Within WC, monoclinic La$_2$MoWN$_6$ (No. 6) is found to have a volume of 12.9 Å³ per atom. When unstrained PtS (P42/mmc) is measured, the optical gap is 0.8 eV (298 K). tetragonal PtS (No. 84) (under uniaxial strain of -4.5% in the [110] direction, other dimensions fixed) was studied in HSE06, where its computed smallest direct gap equals 1.347 eV. SrBi2ZrO6 (R3) (at 6 GPa) was studied in r²SCAN, where its change in volume equals -6.987 %. tetragonal ZrVSn (No. 139) was studied in PET-OMat-S (machine-learned potential), where its shear modulus (Hill average) equals 51.57 GPa, its Young's modulus (Hill average) equals 135.0 GPa, its elastic constant C11 equals 143.8 GPa, its elastic constant C12 equals 107.2 GPa, its elastic constant C13 equals 90.88 GPa and its elastic constant C33 equals 197.7 GPa. Measurements on unstrained LiInTe2 (tetragonal, I-42d) find a band gap of 1.5 eV (direct). Within LDA, trigonal LiInTe$_2$ (No. 164) (+0.75% [11-20] uniaxial strain) (remark: doubtful: the gap is so narrow that the bands may be crossed or inverted) is found to have a computed smallest direct gap of 0.894 eV. rhombohedral Pd$_3$Se$_2$ (No. 155) was studied in GGA-PBEsol (remark: without LO-TO splitting), where its highest zone-center phonon equals 223 cm⁻¹. Within HISS, orthorhombic In$_4$GaPAs$_4$ (No. 44) is found to have an electron effective mass of 0.06 electron masses. Mg2PbSiSb4 (I-4) (-1.6% biaxial strain in the (001) plane) was studied in LAK, where its computed smallest direct gap equals 0.663 eV. Within GGA-PBEsol, orthorhombic Ga (No. 63) (at p = 12 GPa) is found to have a change in volume of -13.25 %. orthorhombic La$_2$CuGa (No. 25) was studied in r²SCAN, where its volume equals 24.6 Å³ per atom. monoclinic Fe$_5$Rh (No. 12) was studied in optB86b-vdW (remark: doubtful: it includes the strain energy of another functional's geometry), where its formation energy equals 0.01 eV per atom. Within vdW-DF-cx, alpha-MoCl$_3$ is found to have a magnetic moment of 0.00 μB per atom. Within GGA-PBEsol, ScIn3GaN5 (R3m) (remark: without LO-TO splitting) is found to have a highest zone-center phonon of 670 cm⁻¹. Co3PtNi2 (P3m1) was studied in HSEsol, where its volume equals 12.0 Å³ per atom. Within r²SCAN+D3(BJ)-ATM, Mg5S4Te (I-4m2) is found to have a volume of 24.3 Å³ per atom. Within PET-MAD-S 1.6 (machine-learned potential), tetragonal Nb$_4$TaMo$_3$ (No. 123) is found to have a lowest optical phonon at the zone centre (negative if imaginary) of 56.41 cm⁻¹. Experimentally, unstrained ZrS3 (ZrSe3 type, P21/m) has a smallest direct gap of 2.57 eV (single crystal, E perpendicular to b, optical absorption). monoclinic ZrS$_3$ (No. 11) (under uniaxial strain of +3% in the [010] direction, other dimensions fixed) was studied in HSE06+D3(BJ), where its computed smallest direct gap equals 2.175 eV, its energy relative to the unstrained cell equals 8.851 meV/atom and its uniaxial stress, positive in tension equals 4.603 GPa. tetragonal Ti$_2$AgIn (No. 123) was studied in SevenNet-l3i5 (machine-learned potential), where its formation energy equals -0.08 eV per atom. Within MS2, cubic RhIr$_7$ (No. 225) is found to have a volume of 13.9 Å³ per atom. monoclinic CsRb$_2$TlCl$_4$ (No. 10) was studied in PET-OMat-S (machine-learned potential), where its lowest optical phonon at the zone centre (negative if imaginary) equals 16.68 cm⁻¹. Within PBEsol on HSE06 bands+SOC, NaGaS2 (P-3m1) is found to have an electron mobility at 300 K (mean over directions) of 34.69 cm²/(V s), an electron mobility at 300 K (in the basal plane) of 47.99 cm²/(V s), an electron mobility at 300 K (along c) of 8.081 cm²/(V s), a hole mobility at 300 K (mean over directions) of 17.87 cm²/(V s), a hole mobility at 300 K (in the basal plane) of 25.93 cm²/(V s) and a hole mobility at 300 K (along c) of 1.744 cm²/(V s). tetragonal Au$_3$SnSb$_2$ (No. 139) was studied in HSE06 (remark: doubtful: it includes the strain energy of another functional's geometry), where its formation energy equals -0.03 eV per atom. monoclinic SrCaCdTeO$_6$ (No. 8) was studied in HSEsol+SOC, where its lowest optical phonon at the zone centre (negative if imaginary) equals 39.72 cm⁻¹. orthorhombic V$_4$Mo$_3$W (No. 69) was studied in r²SCAN+SOC, where its computed band gap equals 0.00 eV. Within HSE06+D3(BJ), orthorhombic InSbS$_3$ (No. 36) (under uniaxial strain of +2.4% in the [010] direction, other dimensions fixed) is found to have a computed band gap of 1.08 eV. Within r²SCAN+D3(BJ)-ATM, monoclinic TiTe$_2$S (No. 11) is found to have a formation energy of -0.79 eV per atom. Fr2KH3 (I4/mmm) was studied in PET-MAD-S 1.6 (machine-learned potential), where its shear modulus (Hill average) equals 7.14 GPa, its Young's modulus (Hill average) equals 18.13 GPa, its elastic constant C11 equals 26.60 GPa, its elastic constant C12 equals 8.83 GPa, its elastic constant C13 equals 8.22 GPa and its elastic constant C33 equals 16.83 GPa. Within r²SCAN+SOC, WAg2Cu (I4/mmm) is found to have a formation energy of 0.87 eV per atom. Within r²SCAN0, rhombohedral GaAlS$_3$ (No. 155) is found to have a computed smallest direct gap of 3.548 eV. orthorhombic Zr$_3$Ru$_6$Sn$_2$Ge (No. 71) was studied in LDA, where its volume equals 15.7 Å³ per atom. V6Mo3MnCr2 (Cmmm) (+2.4% uniaxial strain along [010]) was studied in PET-OMat-S (machine-learned potential), where its volume equals 13.4 Å³ per atom. Li4In3Ga (P4/mmm) was studied in r²SCAN, where its density equals 5.034 g/cm³, its mean distance to the nearest neighbour equals 2.857 Å, its lattice constant a equals 3.187 Å, its lattice constant c equals 14.35 Å and its mean distance from the Li site to its 12 nearest neighbours equals 2.980 Å.